Computed values

a-In-Zn-O (cation ratio In:Zn = 1:3), O atom (bonded to 4 Zn; 3.81 Å from the defect) at an O vacancy (charge 0; the missing O was bonded to 1 In and 3 Zn; nearest metals In at 1.7 Å, Zn at 1.8 Å, Zn at 2.1 Å, Zn at 2.5 Å and In at 3.3 Å)
functional: HSE06 on r2SCAN geometries
remark: such values missed their lab check; a learned potential made the glass; it may ionize in a larger cell
electric quadrupole coupling constant C_Q of the O-17 nucleus: 1.38 MHz

amorphous In-Ga-Zn-O (In:Ga:Zn = 2:3:1), O atom (bonded to 1 In and 2 Ga at 1.82 to 2.38 Å), pristine, quenched model 4
functional: HSE06 on r2SCAN geometries
remark: such values missed their lab check; a learned potential made the glass
electric quadrupole coupling constant C_Q of the O-17 nucleus: 5.66 MHz

a-In-Zn-O (cation ratio In:Zn = 2:1), O atom (bonded to 4 In at 2.12 to 2.38 Å), pristine, quenched model 4
functional: r2SCAN
remark: such values missed their lab check; a learned potential made the glass
electric quadrupole coupling constant C_Q of the O-17 nucleus: -1.83 MHz
asymmetry parameter of the nuclear quadrupole interaction: 0.88

amorphous Ga-Zn oxide (Ga:Zn = 2:1), O atom (bonded to 3 Ga; 3.32 Å from the defect) at an O vacancy holding one H (charge -1; as H on metal; the missing O was bonded to 3 Ga; nearest metals Ga at 1.5 Å, Ga at 2.0 Å, Zn at 2.7 Å, Ga at 2.8 Å and Zn at 3.4 Å)
functional: r2SCAN
remark: such values missed their lab check; a learned potential made the glass; metals trap two of the electrons
electric quadrupole coupling constant C_Q of the O-17 nucleus: 3.76 MHz
asymmetry parameter of the nuclear quadrupole interaction: 0.11

amorphous In-Ga-Zn-O (In:Ga:Zn = 5:1:3), O atom (bonded to 3 In and 1 Zn; 2.91 Å from the defect) at an O vacancy (charge +2; the missing O was bonded to 3 In and 1 Zn; nearest metals Zn at 2.1 Å, In at 2.5 Å, In at 2.6 Å, In at 2.8 Å and Zn at 3.1 Å)
functional: HSE06 on r2SCAN geometries
remark: such values missed their lab check; a learned potential made the glass; includes a lasting rearrangement of the glass
electric quadrupole coupling constant C_Q of the O-17 nucleus: -3.40 MHz

a-In-Ga-O (cation ratio In:Ga = 2:1), O atom (bonded to 2 In and 2 Ga; 2.31 Å from the defect) at an O vacancy holding one H (charge -1; as H on metal; the missing O was bonded to 1 In and 2 Ga; nearest metals Ga at 1.7 Å, Ga at 1.9 Å, In at 1.9 Å, In at 3.2 Å and In at 3.3 Å)
functional: LAK on r2SCAN geometries
remark: such values missed their lab check; a learned potential made the glass; it may ionize in a larger cell; metals trap two of the electrons, and in HSE06 such forms are almost never as stable as charge +1; the sign means little, as η is near 1
electric quadrupole coupling constant C_Q of the O-17 nucleus: -2.14 MHz

a-In-Zn-O (cation ratio In:Zn = 1:5), O atom (bonded to 1 In and 3 Zn; 3.01 Å from the defect) at an O vacancy holding two H (charge +2; as one H on metal and a hydroxyl; the missing O was bonded to 2 In and 2 Zn; nearest metals Zn at 1.9 Å, Zn at 1.9 Å, In at 2.6 Å, In at 2.9 Å and Zn at 3.3 Å)
functional: r2SCAN
remark: such values missed their lab check; a learned potential made the glass
electric quadrupole coupling constant C_Q of the O-17 nucleus: -2.90 MHz
asymmetry parameter of the nuclear quadrupole interaction: 0.46

a-Ga-Zn-O (cation ratio Ga:Zn = 1:5), O atom (bonded to 1 Ga and 2 Zn; 3.69 Å from the defect) at interstitial H (charge +1; as a hydroxyl; nearest metals Zn at 2.4 Å, Zn at 2.5 Å, Zn at 2.6 Å, Zn at 2.6 Å and Ga at 2.8 Å)
functional: LAK on r2SCAN geometries
remark: such values missed their lab check; a learned potential made the glass
electric quadrupole coupling constant C_Q of the O-17 nucleus: 4.55 MHz